Computed values

1. Rb₂Ba₂Mg₇Ga₄F₂₄ (space group Fd3̄m): PBEsol, quasi-harmonic to first order PBEsol coefficient of linear thermal expansion (CLTE) at 300 K, averaged over the three axes 22.6 ×10⁻⁶ K⁻¹, average Grüneisen parameter at 300 K (PBEsol) 1.51, isochoric thermal pressure coefficient at 300 K calculated with the PBEsol functional 4.01 MPa/K